DFT (r2SCAN) run on Li4Ba intermetallic (P6_3/mmc) finished: plasma frequency along the a axis = 2.4 eV, plasma energy along the c axis = 3.2 eV
DFT (r2SCAN) run on TaPd2 intermetallic (Immm) finished: 1D u_rms(Ta) at 298 K = 0.069 Å, 1D u_rms(Pd) at 298 K = 0.071 Å